Computed values

[optB88-vdW on rev-vdW-DF2 geometries] (111) face of bare copper, ordered monolayer of the carboxylic acid C12H22O2 (R-COOH → RCOO* + ½ H2, R = undec-10-enyl), 4.55 × 10¹⁴ molecules/cm², 1 per cell (remark: not checked against measurements; noisy by about 0.05 eV): work function of the uncoated surface = 5.06 eV